r2SCAN with HSE06 band edges gives a La vacancy defect in La5Li5Si4N12 in P-4b2 (crystallographic site 2d, (x, y, z) = (0, 0.5, 0.5)) a charge-state transition level (-3/-2) referenced to the VBM of 1.26 eV and a charge-state transition level (-3/-2) under the CBM of 2.27 eV.